We ran r²SCAN on HSE06 geometries on the Al–Mg complex (Al(C)–Mg(C)) in cubic diamond (carbon) (charge +1, spin 1, about C3v symmetry, nucleus: C with 3 C at 1.49 to 1.51 Å and 1 Mg at 1.99 Å, with the most spin, mean of 3 alike) (remark: in a test radical the isotropic part was over 25% off the all-electron value) and found that its ¹³C isotropic hyperfine parameter a_iso is 58.5 MHz and its axial component b of the carbon-13 hyperfine tensor (A∥ = a + 2b) is 25.0 MHz.
When the S–Ti complex (S(C)–Ti(Si)) in 4H-silicon carbide (4H polytype, charge 0, spin 1, on the quasi-cubic site of C and the quasi-cubic site of Si, about C3v symmetry, nucleus: C with 3 Si at 1.81 to 1.83 Å and 1 Ti at 2.06 Å, 2.06 Å from the atom with the most spin, mean of 3 alike) is calculated with r²SCAN on HSE06 geometries (remark: in a test radical the isotropic part was over 25% off the all-electron value), the ¹³C isotropic hyperfine parameter a_iso is -4.93 MHz and the axial component b of the carbon-13 hyperfine tensor (A∥ = a + 2b) is 1.41 MHz.